Computed values

Crystal & Case & Theory & Remark & Result \\
\hline
InP & Sn–P complex (SnIn–PIn), charge +1, Cs symmetry, local vibrational mode: the 3rd highest of 11, mostly of atoms other than the defect's P, in a phonon gap & RPBE at r²SCAN's lattice & its lab check passed, but had no case like this & ω_harm (64-site cell, 1 k-point) 283 cm⁻¹ \\
bare Ir(111) & band of the rock of CH3 bonded to Ir (mixed with the rock of CH3 bonded to Ga; 2 modes per cell) at the reacting site after the step GaMe3 → GaMe2* + Me*, 1.0 nm² cell & r²SCAN+rVV10 & not checked against measurements; the product may have lower forms & IR band intensity per simulation cell (electric field along the surface normal) 11 km/mol \\
F interstitial at the coincidence-lattice interface between B20-type CoSi(001) and Ru(0001) & lowest-energy interstitial site, 1 solute atom per 0.96 nm², 5:15 surface-cell match, 11.6° rotation, Ru strains of 2.5% and -1.4% & r2SCAN meta-GGA & not checked against measurements; an idealized interface, with no sites tried inside the Ru; r2SCAN probably overstates its magnetism; may not be fully relaxed; the host has moments that may be an artifact; the interface was relaxed in a higher electronic state & segregation energy from the CoSi lattice interior, interstitial reference site (negative = stable segregation) -2.83 eV \\
reaction AlH3(N(CH3)3)* → AlH2(N(CH3)3)* + H* on Al-terminated Al3Ta(110) precovered with 3.6 N(CH3)2 per nm² & in-plane cell area 1.4 nm² & harmonic transition-state theory on rev-vdW-DF2 & this method missed its lab check on clean surfaces' barriers; the layer rearranges into a higher form than its reference, and a lower one may exist; any barrier to entering the layer is left out; only an estimate, as no saddle converged; may be too fast, as any rise to the separated fragments isn't counted & log10 of the unblocked reaction probability per gas-surface encounter at 300 °C (no blocking by the layer) -1.4 \\
heavily doped InSb (F-43m) with 1.56% substitution of Sb by Si ([Si] = 2.3×10²⁰ cm⁻³) & non-SOC calculation, ordered array of charge-neutral dopants, undoped r2SCAN+rVV10 cell parameters & r2SCAN meta-GGA & the same calculation in HSE06 missed its lab check & theoretical energy gap change of the dopant-free host with an equal number of holes in a homogeneous neutralizing background 0.002 eV; blue shift of the absorption edge of the undoped host at the same hole concentration in jellium 0.259 eV; m*_opt (undoped host + jellium, same hole concentration) 0.365 m0; ħω_p (unscreened, undoped host with jellium background, equal hole density) 0.922 eV \\
GaN & Be–Mn complex (Be_{i}–Mn_{Ga}), charge +2, spin 2, about Cs symmetry, nucleus: Ga with 4 N at 1.93 to 1.97 Å, 3.2 Å from the atom with the most spin, mean of 2 alike & HSE06 hybrid DFT & - & ⁶⁹Ga quadrupole coupling constant 8.65 MHz; η 0.80; Voronoi spin population of the atom 0.009 electrons; s-orbital spin population in the atom's PAW sphere 0.004 electrons; p contribution to the site's PAW-sphere spin magnetisation 0.007 electrons \\
monoclinic ZrO2 & F–F complex (FO–FO), charge +1, spin 1/2, on the O site with 3 Zr at a mean 2.09 Å and the O site with 3 Zr at a mean 2.09 Å, about C1 symmetry, nucleus: Zr with 5 O at 2.11 to 2.20 Å and 2 F at 2.21 Å, with the most spin & DD-PBE0 on HSE06 geometries & - & Voronoi spin population of the atom 0.420 electrons \\
Ge–Ge oxidation by H2O2(aq) in the Ge(GeH3)(OH)F-GeH3 cluster model of Ge & stepwise oxidative pathway, 1 M etchant, 3 added explicit waters & LC-ωPBE-D3(BJ)/SMD//B3LYP-D4 & this method missed its lab check; ωB97M-V's barriers for Ge and SiGe are far above those from measured etch rates & Gibbs free energy barrier at 25 °C (largest rise from the reactants or any preceding minimum) 139.6 kJ/mol; log10(k_Eyring/s⁻¹) per bond at 25 °C with 1 mol/L etchant -11.7 \\
gaseous ZrCp(NH2)3 & name: triamido(cyclopentadienyl)zirconium & G0W0@ωB97X-D3(BJ)//ωB97X-D3(BJ) & not checked against measurements & electron binding energy of occupied level 13, numbered downward from the highest with degenerate levels taken together 24.9 eV; electron binding energy of occupied level 14, numbered downward from the highest with degenerate levels taken together 27.0 eV; electron binding energy of occupied level 15, numbered downward from the highest with degenerate levels taken together 36.0 eV \\
the aqueous cleavage of the Si-O bond of Si(CH3)2-O in the ring Si(CH3)2O(SiH2O)2 (a cluster model of a low-k organosilicate) by H3PO4 & 3 further explicit waters, etchant at 1 mol/L, direct path with no adduct & r²SCAN-D4/SMD//B3LYP-D4 & this method missed its lab check & Gibbs free energy barrier at 25 °C (largest rise from the reactants or any preceding minimum) 93.2 kJ/mol; log10(k_Eyring/s⁻¹) per bond at 25 °C with 1 mol/L etchant -3.5 \\
wurtzite Al0.67Sc0.33N alloyed with Ca and Ti at 8.33% and 8.33% of the cation sites, respectively & single-domain, fully relaxed Al24Sc16Ti4Ca4N48 supercell, one special quasi-random structure & r²SCAN+rVV10 & this method missed its lab check; uncertain, as one strain is very soft & d31 -14.5 pm/V; d15 -2.1 pm/V \\
hydroxylated β-Ga2O3(010), with 5.8 terminal OH and 5.8 bridging OH per nm² & C atom (in CH3Ga; bonded to 3 H and Ga) of the adsorbed product of the step O-H* + O-GaMe2* → (O)2GaMe* + CH4 (earlier: GaMe3 binds at O-H and loses Me as CH4), coverage 0.73 per nm² & r²SCAN on r²SCAN+rVV10 geometries & the product may have lower forms & Bader atomic charge q(C) in the electronic ground state -0.43 e; C Bader charge (core-hole state, incl. hole charge) -1.20 e; screening electrons gained by the adsorbate with the core hole (Bader count, which overstates charge transfer) 0.21 \\